Simulation summary

* TlZr4Te5 (space group P-6m2): r2SCAN meta-GGA calculated density 7.56 g/cm3, ΔE vs. competing phases 25 meV atom⁻¹, atomization energy per atom 4.56 eV per atom, DOS at the Fermi level 0.42 per eV per atom
* CuAt (space group F-43m): r²SCAN+rVV10 magnetic moment 0.00 μ_B/atom
* TiAl3-type TaGa3(112): r2SCAN meta-GGA workfunction 4.41 eV
* MnNi2 (space group Immm, No. 71): r2SCAN meta-GGA calculated electronic band gap 0.00 eV